With MS-PBEl, we obtain for TiNiCu in Cmcm, #63 (same cell size and shape as TiRhCu) an electronic density of states near the Fermi level (within about 0.2 eV) of 0.739 states/eV per atom.
Calculations on Ta4Mo3 in I4/mmm, #139 (+2% [100] uniaxial strain) with revTPSS yield an electronic density of states near the Fermi level (within about 0.2 eV) of 0.801 states/eV per atom, an energy difference ΔE with respect to the unstrained lattice of 4.353 meV per atom and a uniaxial stress (+ tensile, − compressive) of 4.798 GPa.
Calculations on HfTaC2 in R-3m, #166 (-3% biaxial strain parallel to (10-10)) with PBEsol yield an electronic density of states near the Fermi level (within about 0.2 eV) of 0.261 states/eV per atom, an average Fermi velocity of 7.501 10⁵ m/s, an energy difference ΔE with respect to the unstrained lattice of 44.70 meV per atom and an average in-plane normal stress (+ tensile, − compressive) of -21.57 GPa.
With r2SCAN, we obtain for Au2InGaTe4 in I-42m, #121 an electronic density of states near the Fermi level (within about 0.2 eV) of 0.040 states/eV per atom.
Calculations on Co3Sn4 in R-3m with PBEsol+SOC yield an electronic density of states near the Fermi level (within about 0.2 eV) of 0.517 states/eV per atom, a max. atomic spin moment ms of 0.817 Bohr magnetons and a highest atom-resolved orbital moment mL in absolute value of 0.060 Bohr magnetons.
Calculations on Hf6NiPt in Pm-3 (on the lattice of Nb6NiPt) with HSE06 yield an electronic density of states near the Fermi level (within about 0.2 eV) of 0.647 states/eV per atom.
Calculations on LaAgO3 in Pm-3m (on the lattice of LaCuO3) with r²SCAN+rVV10 yield an electronic density of states near the Fermi level (within about 0.2 eV) of 0.138 states/eV per atom.
With HSE06+D3(BJ), we obtain for TaO2 in Fmm2, #42 an electronic density of states near the Fermi level (within about 0.2 eV) of 0.364 states/eV per atom and an average Fermi velocity of 3.326 10⁵ m/s.
Calculations on InN in P-6m2, #187 with r²SCAN+SOC yield an electronic density of states near the Fermi level (within about 0.2 eV) of 0.104 states/eV per atom.
With WC, we obtain for AuPb in P21/m, #11 an electronic density of states near the Fermi level (within about 0.2 eV) of 0.411 states/eV per atom and an average Fermi velocity of 9.679 10⁵ m/s.
Calculations on Ag5GaAs in P4/mmm, #123 with OFR2 yield an electronic density of states near the Fermi level (within about 0.2 eV) of 0.317 states/eV per atom.
With optB88-vdW, we obtain for PbSi7C2 in Imm2, #44 an electronic density of states near the Fermi level (within about 0.2 eV) of 0.207 states/eV per atom.
With HSE06, we obtain for CaAu5Ga2 in Immm, #71 (same cell size and shape as CaAu5Si2) an electronic density of states near the Fermi level (within about 0.2 eV) of 0.376 states/eV per atom.
Calculations on Hf2Cu2GaSiAs2 in P-4m2, #115 with PBEsol yield an electronic density of states near the Fermi level (within about 0.2 eV) of 0.233 states/eV per atom, a modulus of rigidity (Hill average) of 77.95 GPa, an E_VRH of 196.5 GPa, an elastic stiffness constant C11 of 238.0 GPa, an elastic stiffness constant C12 of 107.8 GPa and an elastic stiffness constant C13 of 94.12 GPa.
Calculations on AgTmS2 in R-3m, #166 (same cell size and shape as KTmS2) with PBEsol yield an electronic density of states near the Fermi level (within about 0.2 eV) of 2.341 states/eV per atom, an average Fermi velocity of 0.577 10⁵ m/s, a spin polarization near the Fermi level of -90.58 % and a max. atomic spin moment ms of 1.599 Bohr magnetons.
With rVV10, we obtain for InSnCrH6 in P-6m2, #187 an electronic density of states near the Fermi level (within about 0.2 eV) of 0.114 states/eV per atom, a spin polarization near the Fermi level of -88.65 % and a max. atomic spin moment ms of 0.739 Bohr magnetons.
With r2SCAN, we obtain for WNi2Ga in P4/mmm, #123 an electronic density of states near the Fermi level (within about 0.2 eV) of 0.808 states/eV per atom, an average Fermi velocity of 4.019 10⁵ m/s, a modulus of rigidity (Hill average) of 87.50 GPa, an E_VRH of 232.1 GPa, an elastic stiffness constant C11 of 348.8 GPa and an elastic stiffness constant C12 of 151.1 GPa.
With LDA, we obtain for NbIr in P4/mmm, #123 (-1% [001] uniaxial strain) an electronic density of states near the Fermi level (within about 0.2 eV) of 0.806 states/eV per atom, an average Fermi velocity of 6.176 10⁵ m/s and a uniaxial stress (+ tensile, − compressive) of -3.222 GPa.
With OFR2, we obtain for TiSiC2 in R3m, #160 an electronic density of states near the Fermi level (within about 0.2 eV) of 0.379 states/eV per atom.
Calculations on Fe3Si2 in R-3m, #166 with r2SCAN yield an electronic density of states near the Fermi level (within about 0.2 eV) of 0.443 states/eV per atom, a spin polarization near the Fermi level of -11.58 % and a max. atomic spin moment ms of 2.238 Bohr magnetons.
Calculations on W2MoGa2 in P4/mbm, #127 with PBEsol yield an electronic density of states near the Fermi level (within about 0.2 eV) of 0.691 states/eV per atom.
Calculations on ScGe2 in Cmcm (+3.38% shear strain between [100] and [001]) with LDA yield an electronic density of states near the Fermi level (within about 0.2 eV) of 0.411 states/eV per atom, an energy difference ΔE with respect to the unstrained lattice of 6.246 meV per atom and a shear stress of 3.397 GPa.
Calculations on Sr2Ti2Bi2OF2 in I4/mmm, #139 with r2SCAN yield an electronic density of states near the Fermi level (within about 0.2 eV) of 0.398 states/eV per atom.
With HSE06, we obtain for Co4Pt3Mn2 in C2/m (-3.6% biaxial strain in the (001) plane, other dimensions held) an electronic density of states near the Fermi level (within about 0.2 eV) of 0.303 states/eV per atom, a spin polarization near the Fermi level of -30.67 % and a max. atomic spin moment ms of 3.771 Bohr magnetons.